Simulation summary

## amorphous indium gallium zinc oxide with an atomic ratio of In:Ga:Zn = 4:2:3, O atom (bonded to 2 In and 2 Ga; 2.90 Å from the defect) at interstitial H (charge +1; as a hydroxyl; nearest metals Zn at 2.2 Å, Zn at 2.6 Å, In at 2.6 Å, In at 2.7 Å and In at 2.8 Å)
HSE06 on r2SCAN geometries results
remark: such values missed their lab check; a learned potential made the glass
¹⁷O quadrupole coupling constant (C_Q): 3.90 MHz

## reactant complex (RC) for the ligand-exchange reaction GaF<sub>3</sub> + SiH<sub>3</sub>N(CH<sub>3</sub>)<sub>2</sub> → Ga(N(CH<sub>3</sub>)<sub>2</sub>)F<sub>2</sub> + SiH<sub>3</sub>F in the gas phase, 2S+1 = 1
ωB97X-D3(BJ) results
silicon–fluorine distance for the bond that the reaction forms: 3.06 Å
Mayer bond order of the new Si–F bond made by the reaction: 0.04

## organosilicate glass (SiCOH) with 25% of its bridges as Si-CH<sub>2</sub>-Si (Si<sub>32</sub>C<sub>16</sub>O<sub>48</sub>H<sub>32</sub> model), one He atom, diffusion bottleneck of a single cell, in an Si7C1O6 ring, centered 2.03 Å from the closest atom of the guest-free glass, closest contact d(He–O) = 2.25 Å
r2SCAN+rVV10 results
remark: the glass is a bond-switching model
hop length: 4.4 Å
net displacement of the most displaced host atom in the barrier-crossing event: 0.4 Å
barrier height of that single hop above the higher of its two minima, at coarser numerical settings: 0.28 eV
saddle-point energy of that single hop relative to its lower-energy endpoint (lower-precision settings): 0.38 eV

## the gas-phase dissociative ionization e⁻ + CrF → Cr⁺ + F + 2 e⁻
r2SCAN-D4//ωB97X-D3(BJ) results
remark: not checked against measurements
thermochemical reaction threshold ΔE(0 K): 12.33 eV

## one Li atom on free-standing monolayer 1H-MoS2 with a vacancy of one Mo and all its six S neighbours
r2SCAN+rVV10 results
remark: this method missed its lab check; the empty opening is metastable
E<sub>bind</sub> at the most favourable binding site, free-atom reference, positive when bound: 3.42 eV
relative energy of the permeation transition state (reference: isolated atom): -3.36 eV
relative energy of the deepest site (zero: Li atom in its bulk): -1.80 eV
transition-state energy for passing through the sheet, relative to bulk Li: -1.74 eV
ΔE<sub>min</sub> (ref. adatom on pristine sheet): -1.51 eV
energy difference between the penetration transition state and an adatom on the pristine sheet, positive if the transition state is higher: -1.46 eV

## SiO<sub>2</sub>(101) (α-cristobalite, OSiMe3: 2.4 nm⁻², OH: 2.4 nm⁻²), C atom (in C2HF3O2; bonded to 2 O and C, and to C of the surface) of reacted CF3COOH (turned into C3H4F3O2 (with CH3 from the slab, on Si)), areal coverage of 0.61 per square nanometer
r2SCAN+rVV10 results
remark: one of several forms of this termination; other products may be lower
shortest C–O bond: 1.40 Å
largest bond length d(C–O): 1.41 Å
interatomic distance between bonded C atoms: 1.55 Å
C–C bond distance to the substrate surface: 1.51 Å
height along the surface normal, measured from the adsorbate-free slab's topmost heavy atom: -0.3 Å

## amorphous InGaZnO4 (cooled at 270 K/ps), O atom (bonded to 1 In, 1 Ga and 1 Zn; 2.67 Å from the defect) at interstitial H (charge -1; as H on metal; nearest metals Zn at 1.7 Å, In at 1.9 Å, Ga at 2.9 Å, In at 3.1 Å and Ga at 3.5 Å)
r²SCAN results
remark: such values missed their lab check; a learned potential made the glass; usually not the lowest form at this charge; includes a lasting rearrangement of the glass; the sign means little, as η is near 1
¹⁷O quadrupole coupling constant (C_Q): 4.70 MHz
EFG asymmetry parameter η: 1

## aqueous cleavage of the Zn-O bond of Zn(OH)(H2O)2-OGa(OH)2(H2O) (a cluster model of an oxide of In, Ga, Zn or Sn, such as IGZO or ITO) by acid hydrolysis with H3O⁺, microsolvated by 3 additional H2O, c(etchant) = 1 mol/L, bond hydrolysis
PBE0-D3(BJ)/SMD//B3LYP-D4 results
remark: this method missed its lab check; includes the metal's uptake of water; the metal may hold too few waters; forms with a further bridge, which can be much lower, were left out
G(reactant complex) − G(separated reactants) at 25 °C: -47.3 kJ mol⁻¹
free energy barrier to Zn–O bond breaking measured from the isolated reactants at 25 °C: -34.3 kJ mol⁻¹
ΔG of the product complex vs. separated reactants (25 °C): -36.7 kJ mol⁻¹